1. Y3Ir2Pd (space group P4/mmm): PBEsol bulk modulus 125 GPa
2. AgIn2AsSe2 (space group I-4m2): HSE06 computed band gap 0.57 eV